{"compound": "AuCoS₂", "space_group": "R3̄m, no. 166", "system": "(112̄0) surface, 10.0-Å-thick slab", "method": "HSE06", "electron affinity [eV]": 4.88}
{"compound": "YAlO3", "space_group": "Pmc21", "system": "(010) surface, 11.3 Å film", "method": "N12", "electron affinity [eV]": 2.08}